DFT results

Crystal & Symmetry & System & Method & Remark & Result \\
\hline
Au2CuSn3 & C2/m & (100) surface, 13.0 Å film & PBEsol & - & E_surf 0.9 J m-2 \\
Ta3W2Ru & P4/mmm, no. 123 & (110) face, 4.5 Å thick layer & vdW-DF2 & doubtful & near-Fermi-level density of states (DOS, window half-width ≈ 0.2 eV) 1.285 states/eV per atom \\